{"formula": "gaseous Ni(dmamp)2⁻", "case": "doublet, anion of: bis(1-dimethylamino-2-methyl-2-propoxo)nickel", "xc": "ωB97X-D3(BJ)", "center-to-ligand Ni-O separation [angstrom]": 2.019, "center-to-ligand Ni-N separation [angstrom]": 2.140, "N–Ni–N interatomic angle [deg]": 180, "minimum N-Ni-O angle [deg]": 85, "widest angle at nickel between Ni–N and Ni–O bonds [deg]": 95, "O–Ni–O interatomic angle [deg]": 179}
{"formula": "gaseous Ni(acac)2", "case": "name: bis(acetylacetonato)nickel", "xc": "ωB97X-D3(BJ)", "remark": "a ground state's spin is unsure", "center-to-ligand Ni-O separation [angstrom]": 1.872, "smallest ∠(O–Ni–O) [deg]": 86, "largest angle subtended at Ni by two O atoms [deg]": 180}
{"formula": "gas-phase ligand exchange Ni(acac)2 + AlCl3 → Ni(acac)Cl + Al(acac)Cl2", "case": "acac: acetylacetonate", "xc": "ωB97X-D3(BJ)", "remark": "a ground state's spin is unsure", "first reactant's reacting Ni–O bond length [angstrom]": 1.93, "BO_Mayer(Ni–O) of the reacting bond in reactant 1": 1.03, "q_Hirshfeld(Ni) in the first reactant [e]": 0.42}
{"formula": "the transition state of the gas-phase ligand exchange Ni(acac)2 + BH3 → NiH(acac) + BH2OC(CH3)(CHC(CH3)(O))", "case": "triplet path, step 2 of 2; acac: acetylacetonate", "xc": "ωB97X-D3(BJ)", "Ni–O distance (bond broken in the reaction) [angstrom]": 2.13, "bond order (Mayer) of the Ni–O bond broken on going from reactants to products": 0.20, "B–H distance (bond broken in the reaction) [angstrom]": 1.94, "bond order (Mayer) of the B–H bond broken on going from reactants to products": 0.26, "d(Ni–H) for the bond formed by the reaction [angstrom]": 1.57, "Ni-H MBO (bond formed on reaction)": 0.72}
{"formula": "product complex of the gas-phase ligand exchange Ni(acac)2 + AlCl3 → Ni(acac)Cl + Al(acac)Cl2", "case": "triplet; acac: acetylacetonate", "xc": "ωB97X-D3(BJ)", "Ni–O distance (bond broken in the reaction) [angstrom]": 3.50, "bond order (Mayer) of the Ni–O bond broken on going from reactants to products": 0.00, "Al–Cl distance (bond broken in the reaction) [angstrom]": 4.16, "bond order (Mayer) of the Al–Cl bond broken on going from reactants to products": 0.00, "d(Ni–Cl) for the bond formed by the reaction [angstrom]": 2.19, "Ni-Cl MBO (bond formed on reaction)": 0.84}
{"formula": "gaseous NiOCl", "case": "name: chlorooxonickel", "xc": "ωB97X-D3(BJ)", "R_Ni–O [angstrom]": 1.634, "R_Ni–Cl [angstrom]": 2.097, "Cl–Ni–O valence angle [deg]": 180}